Computed values

amorphous InGaZnO4 (cooled at 270 K/ps), O atom (bonded to 2 In and 1 Ga; 2.94 Å from the defect) at interstitial H (charge +1; as a hydroxyl; nearest metals Ga at 2.3 Å, Ga at 2.5 Å, In at 3.2 Å, Ga at 3.4 Å and In at 3.5 Å) by HSE06 on r2SCAN geometries (remark: such values missed their lab check; a learned potential made the glass; includes a lasting rearrangement of the glass) -> oxygen-17 quadrupolar coupling C_Q 5.00 MHz
amorphous In-Ga-Zn oxide (In:Ga:Zn = 1:2:1), O atom (bonded to 1 In, 1 Ga and 1 Zn; 2.98 Å from the defect) at an O vacancy (charge +2; the missing O was bonded to 2 Ga and 1 Zn; nearest metals Zn at 2.2 Å, Ga at 2.3 Å, Ga at 2.6 Å, Zn at 3.3 Å and Zn at 3.5 Å) by HSE06 on r2SCAN geometries (remark: such values missed their lab check; a learned potential made the glass) -> oxygen-17 quadrupolar coupling C_Q -4.44 MHz
Ga2O3 (amorphous), O atom (bonded to 3 Ga; 3.38 Å from the defect) at an O vacancy holding one H (charge -1; as H on metal; the missing O was bonded to 4 Ga; nearest metals Ga at 1.9 Å, Ga at 2.1 Å, Ga at 2.2 Å, Ga at 2.3 Å and Ga at 3.2 Å) by HSE06 on r2SCAN geometries (remark: such values missed their lab check; a learned potential made the glass; metals trap two of the electrons, and in HSE06 such forms are almost never as stable as charge +1) -> oxygen-17 quadrupolar coupling C_Q 3.81 MHz
indium gallium oxide (amorphous, 1 In per 1 Ga), O atom (bonded to 3 In and 1 Ga at 1.95 to 2.39 Å), defect-free, quenched sample 2 by HSE06 on r2SCAN geometries (remark: such values missed their lab check; a learned potential made the glass) -> oxygen-17 quadrupolar coupling C_Q 3.14 MHz
indium zinc oxide (amorphous, 1 In per 3 Zn), O atom (bonded to 1 In and 3 Zn; to 1 In and 2 Zn without the defect; 3.33 Å from the defect) at interstitial H (charge -1; as a hydroxyl; nearest metals Zn at 2.3 Å, Zn at 2.3 Å, Zn at 2.4 Å, Zn at 2.5 Å and Zn at 2.7 Å) by LAK on r2SCAN geometries (remark: such values missed their lab check; a learned potential made the glass; it may ionize in a larger cell; metals trap two of the electrons, and in HSE06 such forms are almost never as stable as charge +1; includes a lasting rearrangement of the glass) -> oxygen-17 quadrupolar coupling C_Q -3.00 MHz
amorphous indium gallium zinc oxide with an atomic ratio of In:Ga:Zn = 1:4:1, O atom (bonded to 3 Ga; 3.16 Å from the defect) at an O vacancy holding two H (charge 0; as two H on metals; the missing O was bonded to 1 In and 2 Ga; nearest metals Ga at 2.1 Å, Ga at 2.4 Å, In at 2.5 Å, Ga at 2.9 Å and Ga at 3.3 Å) by r²SCAN (remark: such values missed their lab check; a learned potential made the glass) -> oxygen-17 quadrupolar coupling C_Q 4.87 MHz, asymmetry ηQ of the quadrupole coupling tensor 0.58
indium gallium oxide (amorphous, 1 In per 5 Ga), O atom (bonded to 3 Ga; 3.42 Å from the defect) at interstitial H (charge -1; as a hydroxyl; nearest metals Ga at 2.6 Å, Ga at 2.6 Å, In at 2.8 Å, Ga at 3.1 Å and Ga at 3.1 Å) by LAK on r2SCAN geometries (remark: such values missed their lab check; a learned potential made the glass; metals trap two of the electrons, and in HSE06 such forms are almost never as stable as charge +1) -> oxygen-17 quadrupolar coupling C_Q 4.78 MHz
amorphous indium gallium zinc oxide with an atomic ratio of In:Ga:Zn = 1:1:2, O atom (bonded to 1 In and 3 Zn at 1.96 to 2.23 Å), defect-free, quenched sample 1 by r2SCAN with semicore states (remark: such values missed their lab check; a learned potential made the glass) -> oxygen-17 quadrupolar coupling C_Q -2.56 MHz
amorphous indium gallium zinc oxide with an atomic ratio of In:Ga:Zn = 5:1:6, O atom (bonded to 2 In and 2 Zn; 2.70 Å from the defect) at an O vacancy holding one H (charge +1; as H on metal; the missing O was bonded to 2 In and 2 Zn; nearest metals Zn at 1.9 Å, In at 2.0 Å, In at 2.2 Å, Zn at 2.4 Å and Zn at 3.0 Å) by HSE06 on r2SCAN geometries (remark: such values missed their lab check; a learned potential made the glass; the sign means little, as η is near 1) -> oxygen-17 quadrupolar coupling C_Q 2.01 MHz
amorphous indium gallium zinc oxide with an atomic ratio of In:Ga:Zn = 2:1:1, O atom (bonded to 2 In and 1 Ga at 1.83 to 2.15 Å), defect-free, quenched sample 6 by r2SCAN with semicore states (remark: such values missed their lab check; a learned potential made the glass) -> oxygen-17 quadrupolar coupling C_Q 3.99 MHz
amorphous indium gallium zinc oxide with an atomic ratio of In:Ga:Zn = 2:2:1, O atom (bonded to 2 In and 1 Ga; 3.74 Å from the defect) at interstitial H (charge -1; as H on metal; nearest metals In at 1.9 Å, In at 1.9 Å, Zn at 3.0 Å, Ga at 3.3 Å and In at 3.4 Å) by LAK on r2SCAN geometries (remark: such values missed their lab check; a learned potential made the glass; usually not the lowest form at this charge) -> oxygen-17 quadrupolar coupling C_Q 3.68 MHz
amorphous indium gallium zinc oxide with an atomic ratio of In:Ga:Zn = 2:3:1, O atom (bonded to 3 Ga at 1.85 to 1.90 Å) (the higher in coupling of 2 such), defect-free, quenched sample 1 by LAK on r2SCAN geometries (remark: such values missed their lab check; a learned potential made the glass) -> oxygen-17 quadrupolar coupling C_Q 5.66 MHz
amorphous indium gallium zinc oxide with an atomic ratio of In:Ga:Zn = 1:1:4, O atom (bonded to 1 In, 1 Ga and 2 Zn; 3.83 Å from the defect) at interstitial H (charge -1; as H on metal; nearest metals Ga at 1.5 Å, Ga at 2.3 Å, Zn at 2.5 Å, Zn at 3.0 Å and Ga at 3.1 Å) by HSE06 on r2SCAN geometries (remark: such values missed their lab check; a learned potential made the glass; usually not the lowest form at this charge) -> oxygen-17 quadrupolar coupling C_Q 2.49 MHz
gallium zinc oxide (amorphous, 5 Ga per 1 Zn), O atom (bonded to 2 Ga and 1 Zn at 1.81 to 1.94 Å) (the lower in coupling of 2 such), defect-free, quenched sample 1 by r2SCAN with semicore states (remark: such values missed their lab check; a learned potential made the glass) -> oxygen-17 quadrupolar coupling C_Q -4.81 MHz
amorphous indium gallium zinc oxide with an atomic ratio of In:Ga:Zn = 10:1:1, O atom (bonded to 4 In; 3.93 Å from the defect) at interstitial H (charge +1; as a hydroxyl; nearest metals In at 2.5 Å, In at 2.7 Å, Ga at 2.7 Å, In at 2.8 Å and In at 2.9 Å) by HSE06 on r2SCAN geometries (remark: such values missed their lab check; a learned potential made the glass; includes a lasting rearrangement of the glass) -> oxygen-17 quadrupolar coupling C_Q 1.71 MHz
indium gallium oxide (amorphous, 1 In per 2 Ga), O atom (bonded to 3 Ga at 1.86 to 1.96 Å), defect-free, quenched sample 1 by LAK on r2SCAN geometries (remark: such values missed their lab check; a learned potential made the glass) -> oxygen-17 quadrupolar coupling C_Q 4.61 MHz